Computed values

r²SCAN+U+rVV10 predicts that TiGeO3 (space group I4/m) has a quadrupole coupling size (Ge) of 112 MHz and a highest NQR line (Ge) of 18.6 MHz.
r²SCAN predicts that ZnBaSbF (space group P4/nmm) has a quadrupole coupling size (Zn) of 3.75 MHz, a highest NQR line (Zn) of 1.13 MHz, a field gradient Vzz (Sb) of -3.71 ×10²¹ V/m², a field gradient's asymmetry (Sb) of 0.00, a quadrupole coupling size (Sb) of 48.8 MHz and a highest NQR line (Sb) of 14.6 MHz.
r²SCAN predicts that PtRh4Ca2B4 (space group Fmmm) has a quadrupole coupling size (B) of 0.785 MHz and a highest NQR line (B) of 0.421 MHz.
r²SCAN gives ZrScSr2O6 (space group C2/m) a quadrupole coupling size (Sc) of 3.99 MHz, a highest NQR line (Sc) of 0.854 MHz, a field gradient Vzz (Zr) of -1.98 ×10²¹ V/m², a field gradient's asymmetry (Zr) of 0.21, a quadrupole coupling size (Zr) of 8.41 MHz and a highest NQR line (Zr) of 2.50 MHz.
r²SCAN gives GaZn4La2Si3 (space group P-4m2) a quadrupole coupling size (Ga) of 40.3 MHz and a highest NQR line (Ga) of 20.1 MHz.
r²SCAN predicts that Ag2SeO4 (space group Fddd) has a quadrupole coupling size (O) of 10.5 MHz and a highest NQR line (O) of 3.13 MHz.
r²SCAN gives Co2SrP4 (space group I4/mmm) a quadrupole coupling size (Co) of 24.3 MHz, a highest NQR line (Co) of 5.21 MHz, a field gradient Vzz (P) of 7.06 ×10²¹ V/m² and a field gradient's asymmetry (P) of 0.67.
r²SCAN predicts that BaMgSbF7 (space group P21/c) has a quadrupole coupling size (Mg) of 5.56 MHz, a highest NQR line (Mg) of 1.63 MHz, a field gradient Vzz (Sb) of -19.8 ×10²¹ V/m², a field gradient's asymmetry (Sb) of 0.11, a quadrupole coupling size (Sb) of 259 MHz and a highest NQR line (Sb) of 77.6 MHz.
r²SCAN predicts that Ni10MgLa (space group Pmmm) has a quadrupole coupling size (Mg) of 8.34 MHz and a highest NQR line (Mg) of 2.49 MHz.
r²SCAN predicts that PtCaO3 (space group P6_322) has a quadrupole coupling size (O) of 8.73 MHz and a highest NQR line (O) of 2.60 MHz.
r²SCAN+rVV10 gives ZrLaSe3 (space group C2/m) a quadrupole coupling size (Zr) of 17.0 MHz and a highest NQR line (Zr) of 5.07 MHz.
r²SCAN+rVV10 gives C12H12MnN10O2 (space group P2_1/c) a quadrupole coupling size (O) of 7.25 MHz and a highest NQR line (O) of 1.98 MHz.
r²SCAN+U+rVV10 predicts that VPbKBr6 (space group P-31c) has a quadrupole coupling size (Br) of 128 MHz and a highest NQR line (Br) of 71.8 MHz.
r²SCAN gives RhNi3Mg2 (space group R-3m) a quadrupole coupling size (Ni) of 4.29 MHz, a highest NQR line (Ni) of 2.47 MHz, a field gradient Vzz (Rh) of -4.38 ×10²¹ V/m² and a field gradient's asymmetry (Rh) of 0.00.
r²SCAN predicts that MoTa2Si6 (space group C222) has a quadrupole coupling size (Mo) of 1.52 MHz and a highest NQR line (Mo) of 0.412 MHz.
r²SCAN predicts that Zn6Au6Ca (space group P6/mmm) has a quadrupole coupling size (Zn) of 7.54 MHz and a highest NQR line (Zn) of 2.16 MHz.
r²SCAN+U gives NbCrCa2O6 (space group I4/m) a quadrupole coupling size (Cr) of 0.712 MHz, a highest NQR line (Cr) of 0.356 MHz, a field gradient Vzz (Nb) of 0.43 ×10²¹ V/m², a field gradient's asymmetry (Nb) of 0.00, a quadrupole coupling size (Nb) of 3.30 MHz and a highest NQR line (Nb) of 0.550 MHz.
r²SCAN predicts that ZnCaOS (space group Pca2_1) has a quadrupole coupling size (Zn) of 16.5 MHz, a highest NQR line (Zn) of 4.87 MHz, a field gradient Vzz (O) of -5.04 ×10²¹ V/m², a field gradient's asymmetry (O) of 0.35, a quadrupole coupling size (O) of 3.12 MHz and a highest NQR line (O) of 0.915 MHz.
r²SCAN gives GaZn3B6PO12 (space group R3m) a quadrupole coupling size (Ga) of 44.7 MHz, a highest NQR line (Ga) of 22.4 MHz, a field gradient Vzz (B) of 0.37 ×10²¹ V/m², a field gradient's asymmetry (B) of 0.37, a quadrupole coupling size (B) of 0.361 MHz and a highest NQR line (B) of 0.184 MHz.
r²SCAN predicts that Zn2Cu3Zr (space group P6_3/mmc) has a quadrupole coupling size (Zn) of 8.57 MHz and a highest NQR line (Zn) of 2.57 MHz.
r²SCAN+U gives Na2NiCl2F2 (space group C2/m) a quadrupole coupling size (Ni) of 31.0 MHz, a highest NQR line (Ni) of 15.5 MHz, a field gradient Vzz (Cl) of -7.38 ×10²¹ V/m², a field gradient's asymmetry (Cl) of 0.27, a quadrupole coupling size (Cl) of 14.6 MHz and a highest NQR line (Cl) of 7.38 MHz.
r²SCAN predicts that Ga4ZnSr2Ge3 (space group P-4m2) has a quadrupole coupling size (Zn) of 11.1 MHz and a highest NQR line (Zn) of 3.33 MHz.
r²SCAN+rVV10 gives BaCu2Te2Se6 (space group P-1) a quadrupole coupling size (Cu) of 23.8 MHz, a highest NQR line (Cu) of 12.1 MHz, a field gradient Vzz (Te) of -81.7 ×10²¹ V/m² and a field gradient's asymmetry (Te) of 0.30.
r²SCAN predicts that Pt3ZrLa2Si4 (space group P-4m2) has a quadrupole coupling size (Zr) of 7.73 MHz and a highest NQR line (Zr) of 2.32 MHz.
r²SCAN predicts that Au8Ge2Bi (space group C2/m) has a quadrupole coupling size (Bi) of 197 MHz and a highest NQR line (Bi) of 32.2 MHz.
r²SCAN gives Pd3ScLa (space group P2_1/c) a quadrupole coupling size (Sc) of 10.2 MHz and a highest NQR line (Sc) of 2.01 MHz.
r²SCAN predicts that Mn4HfSc (space group F-43m) has a quadrupole coupling size (Hf) of 479 MHz, a highest NQR line (Hf) of 103 MHz, a field gradient Vzz (Mn) of 0.83 ×10²¹ V/m², a field gradient's asymmetry (Mn) of 0.61, a quadrupole coupling size (Mn) of 6.65 MHz and a highest NQR line (Mn) of 1.88 MHz.
r²SCAN gives GaRhHfSc (space group P4mm) a quadrupole coupling size (Ga) of 0.705 MHz and a highest NQR line (Ga) of 0.352 MHz.
r²SCAN+rVV10 gives Al2CaCl8 (space group I4_1/acd) a quadrupole coupling size (Al) of 3.80 MHz and a highest NQR line (Al) of 1.09 MHz.
r²SCAN+rVV10 predicts that VPd2Te6 (space group Pnnm) has a quadrupole coupling size (V) of 3.96 MHz and a highest NQR line (V) of 0.849 MHz.
r²SCAN gives AlRuSc4 (space group C2/c) a quadrupole coupling size (Al) of 6.22 MHz and a highest NQR line (Al) of 1.84 MHz.
r²SCAN+rVV10 predicts that WLiNaS4 (space group Cmcm) has a quadrupole coupling size (Li) of 0.026 MHz, a highest NQR line (Li) of 0.014 MHz, a field gradient Vzz (W) of 3.98 ×10²¹ V/m² and a field gradient's asymmetry (W) of 0.84.